compound & space group & theory & m$_e$* in the ab plane [m_0] & electron effective mass along [001] [m_0] \\
\hline
rhombohedral MgCd$_3$C$_4$O$_{12}$ & R-3, rhombohedral & DFT (r2SCAN) & 0.50 & 3.2 \\
tetragonal VInCl$_2$F & P4/mmm, tetragonal & r²SCAN+U & 0.40 & 0.19 \\
Li3Tl3PtO8 & R-3m & DFT (r2SCAN) & 0.63 & 0.49 \\
tetragonal Cs$_3$SeO$_4$F & I4/mcm, tetragonal & DFT (r2SCAN) & 0.58 & 0.52 \\